Task: estimate the CCSD(T)//ωB97X-D3(BJ) result for the dissociation of gaseous Al(SiH₃)₃ into Al(SiH₃)₂ and SiH₃ (remark: not checked against measurements).
Answer: bond dissociation energy at 0 K 2.88 eV

Q: What does r2SCAN on r2SCAN+rVV10 geometries give for a C atom (in C8H12HfNO2; bonded to H, 2 C and Hf; one of 5 alike) of the adsorbed product of the step O-Hf(C5H5)(NMe2)2* + HCOOH → O-Hf(C5H5)(NMe2)(O2CH)* + HNMe2 (earlier: HfCp(NMe2)3 binds at O-H and loses NMe2 as HNMe2) on hydroxylated α-cristobalite SiO₂(101) (single silanols, 4.9 OH/nm²) (at a coverage of 0.61/nm²) (remark: the product may have lower forms)?
A: The C Bader charge (ground state) is -0.20 e, the Bader charge on core-ionised C, counting the hole's positive charge is -1.26 e, the screening electrons gained by the adsorbate with the core hole (Bader count, which overstates charge transfer) is 0.09 and the initial-state ΔBE(C 1s) range across like atoms (max − min) is 0.09 eV.

Task: estimate the r2SCAN ΔSCF on r2SCAN+rVV10 geometries result for a Cl atom (in Cl5Si2; bonded to Si; one of 5 alike) of reacted Si2Cl6 (split into Cl5Si2 (on O) and Cl (with no bond to the surface)) on non-crystalline HfO₂ carrying 6.7 OH per nm² of surface (at a coverage of 0.84/nm²) (remark: not checked against measurements; one small patch, and a learned potential made the glass; other products may be lower).
Answer: Cl 2p3/2 CLS vs. Si-bonded Cl in gas-phase Si₂Cl₆ -1.71 eV, Cl 2p3/2 BE shift, initial-state part (reference: Cl bonded to Si in gas-phase Si₂Cl₆) -0.87 eV and final-state contribution to the Cl 2p3/2 core-level shift relative to Cl bonded to Si in gas-phase Si₂Cl₆ -0.84 eV

Q: What does r2SCAN give for C [Fd-3m] (constant hydrostatic P = 8 GPa, tension ∥ [100], other σ_ij relaxed, σ and ε referenced to the state under P alone)?
A: The true stress σ at a tensile strain of 30% is 219.2 GPa, the true stress σ at a tensile strain of 32.5% is 225.0 GPa, the true stress σ at a tensile strain of 35% is 229.1 GPa, the true stress σ at a tensile strain of 37.5% is 231.1 GPa, the true stress σ at a tensile strain of 40% is 229.6 GPa and the true stress σ at a tensile strain of 42.5% is 226.7 GPa.